Calculated properties

Compound, Case, Theory, Remark, Result
β-Si3N4(0001) with 6.0 NH2 and 6.0 NH per nm², "etch step (*N)2(*NH)SnF + HF(g) → (*N)2SnF2···*NH2 (HF adding across the Sn-N back bond (to *NH); Sn in place of the reacting Si atom), 1.50 nm² cell", r2SCAN+rVV10, the saddle may be that of another motion, Sn-F distance at the transition state (a bond that the reaction forms) 2.82 Å; N-H distance at the transition state (a bond that the reaction forms) 1.49 Å; scissile F–H bond length in the transition structure 1.02 Å
"Si(100)-(2×1), with one F on each dimer atom", "etch step (*Si)2(*SiF)SnF + HF(g) → (*Si)(*SiF)SnF2 + *SiH (HF breaking the Sn-Si back bond; Sn in place of the reacting Si atom), 1.18 nm² cell", r2SCAN+rVV10, -, Sn-F distance at the transition state (a bond that the reaction forms) 2.11 Å; Si-H distance at the transition state (a bond that the reaction forms) 1.80 Å; scissile F–H bond length in the transition structure 1.19 Å; scissile Sn–Si bond length in the transition structure 3.04 Å; transition-state imaginary frequency ν‡ (lower limit) 905 cm⁻¹
low-cristobalite SiO2(101) carrying 4.9 single silanol (≡Si–OH) sites per nm², "etch step (*O)3SnF + HF(g) → (*O)2SnF2···*OH (HF adding across the Sn-O back bond; Sn in place of the reacting Si atom), simulation box with 1.63 nm² in-plane area", r2SCAN+rVV10, -, Sn-F distance at the transition state (a bond that the reaction forms) 2.15 Å; O-H distance at the transition state (a bond that the reaction forms) 1.26 Å; scissile F–H bond length in the transition structure 1.12 Å; transition-state imaginary frequency ν‡ (lower limit) 486 cm⁻¹